Computed values

## 2H-aluminium nitride, complex formed by interstitial N and Al-site Si, charge +1, Cs symmetry, local vibrational mode: the highest of 2, mainly a stretch of N-N
RPBE at r2SCAN's lattice results
harmonic wavenumber: 1305 cm-1

## amorphous In-Ga-O with In:Ga = 1:2, Ga atom (neighbours O at 1.85, 1.96, 2.03 and 2.04 Å; H at 1.75 Å; nearest metal Ga at 2.94 Å; 1.75 Å from the defect) at an O vacancy holding two H (charge +2; as one H on metal and a hydroxyl; the missing O was bonded to 1 In and 2 Ga; nearest metals Ga at 1.9 Å, In at 2.2 Å, Ga at 2.5 Å, Ga at 2.8 Å and Ga at 3.6 Å)
DFT (r2SCAN) results
remark: such values missed their lab check; a learned potential made the glass
quadrupole coupling C_Q of ⁷¹Ga: 21.4 MHz
field-gradient asymmetry η: 0.73

## tetragonal HfO2:Al,P (P42/nmc, 9.38% Al and 9.38% P relative to all cations), zero external stress, random alloy modelled by one Hf26Al3P3O64 SQS
r2SCAN+rVV10 results
remark: the tetragonal cell is distorted, and is tetragonal only on average
effective coordination number of O: 2.7
mean bond length of O: 1.977 Å

## Al(CH3CH(CH2)CH3)2(Me-amd) adsorbed on Al/Sc-terminated Al3Sc(111), Me-amd: N,N'-dimethylacetamidinate
rev-vdW-DF2 results
remark: this method missed its lab check on binding energies
harmonic free energy of adsorption at 10 Pa (200 °C): 0.08 eV

## aqueous cleavage of the Si-Si bond of Si(OH)-Si at a corner of a ten-atom cage cut from silicon and capped with H, as on a (111) face (a cluster model of silicon) by acid hydrolysis with H3O⁺, explicit solvation by 3 extra waters, 1 molar etchant, direct channel, not via an adduct
PBE0-D3(BJ)/SMD//B3LYP-D4 results
remark: this method missed its lab check; probably too high, as the hydronium must stay beside the bond
Gibbs energy of the reactant complex relative to the separated reactants (25 °C): 21.7 kJ/mol
Gibbs energy of the transition state relative to the separated reactants (Si-O forms, Si-Si breaks and 3 H transfers, 25 °C): 155.7 kJ/mol
Gibbs energy of the product complex relative to the separated reactants (25 °C): -13.5 kJ/mol

## β-Si3N4(0001) surface with 6.0 NH2/nm² and 6.0 NH/nm², reaction N-SiH2(NEt2)* + NH2 → N-SiH2(NEtCHMe)* + NH3 (hydrogen abstraction by a radical; following N-H* + SiH2(NEt2)2 → N-SiH2(NEt2)* + HNEt2; the grafted Si is bonded to one NH of the surface), 1.50 nm² supercell
HSE06-D3(BJ)//r2SCAN+rVV10 with a ωB97M-V cluster correction results
remark: not checked against measurements
activation barrier (from the adsorbed state): 0.17 eV
transition-state energy (relative to the separated reactants): 0.17 eV
reverse barrier (from the adsorbed products): 1.08 eV
overall barrier (largest rise from any state to a later one, desorption included): 0.17 eV

## isolated Ir atom dissolved in a-SiOₓ of composition x = 1.5, net charge +1, mean of the cells
HSE06 on r2SCAN geometries results
remark: not checked against measurements; the glass is a bond-switching model; an electronic state is unsure; a lower path may be missing
barrier to migrate 10 Å from its lowest site: 4.75 eV

## the reaction CHCC* → CH* + C2* on Sc/Si-terminated ScSi(010) (axes c < a < b)
rev-vdW-DF2 results
C-C distance in the transition state (breaking bond): 2.10 Å
magnitude of the transition state's imaginary frequency (rigid slab): 316 cm-1
net Bader charge on the adsorbate in the transition state: -3.20 e
zero-point correction to the forward barrier: -0.07 eV

## α-cristobalite SiO2(101) with 4.9 single silanols per nm², reaction Zr-O-H* + LaCp3 → Zr-O-La(C5H5)2* + CpH (next cycle's ligand exchange; following O-H* + ZrCl4 → O-ZrCl3* + HCl and then O-ZrCl3* + H2O → O-ZrCl2(OH)* + HCl and then O-ZrCl2(OH)* + H2O → O-ZrCl(OH)2* + HCl and then O-ZrCl(OH)2* + H2O → O-Zr(OH)3* + HCl; the grafted Zr is bonded to one O and one OH of the surface), 1.63 nm² cell
r2SCAN+rVV10 results
length of the new La-O bond in the product: 2.27 Å

## surface step Rh(CH2CHCH2)(CO)2* → Rh(CH2CHCH)(CO)2* + H* on the Si-terminated (011) facet of MnP-structured RhSi (axis convention b < a < c) at 12.6 Si/nm² precoverage, surface cell area 1.58 nm²
optB88-vdW//rev-vdW-DF2 results
remark: the same calculation in rev-vdW-DF2 missed its lab check on clean surfaces' barriers; the surface itself rearranges; the search may have missed a lower arrangement of the layer
energy of the transition state relative to the gas-phase reactant: -0.76 eV

## gaseous Mo(CO)4(py), name: tetracarbonyl(pyridine)molybdenum
ωB97X-D3(BJ) results
zero-point energy: 3.407 eV

## GaSb (gallium(III) antimonide) (space group F-43m), under (110)[001] shear, all other stress components relaxed
DFT (r2SCAN) results
strain energy (at 1.4% shear strain): 0.8 meV/atom
strain energy (at 3.5% shear strain): 4.8 meV/atom
strain energy (at 7% shear strain): 19.1 meV/atom
strain energy (at 10.5% shear strain): 42.8 meV/atom
strain energy (at 14% shear strain): 75.5 meV/atom
strain energy (at 17.5% shear strain): 116.2 meV/atom